We ran RPBE on the (101) facet of tetragonal CuHg$_2$GaSe$_4$ (I$\bar{4}$2m) (remark: relaxed again to a volume 10% larger than its try's) and found that its energy of adsorption of H$_2$O (GGA-RPBE) is -0.22 eV.
When cubic CuMg$_7$Sc$_{16}$O$_{32}$ (P$\bar{4}$3m) is calculated with r²SCAN0, the ρ$_{calc}$ is 3.68 g/cm³ and the formation energy with respect to competing phases is 62 meV per atom.
We ran r2SCAN on tetragonal MgIn$_2$Te$_4$ (magnesium indium telluride) (I$\bar{4}$) and found that its elastic shear modulus is 14 GPa and its E is 35 GPa.
We ran r2SCAN on hexagonal Cu$_2$HfIn (P6$_3$/mmc) and found that its ρ$_{calc}$ is 10.68 g/cm³, its formation energy with respect to competing phases is -11 meV per atom, its crystal binding energy relative to isolated atoms is 4.37 eV per atom and its DOS at E$_F$ is 0.31 per eV per atom.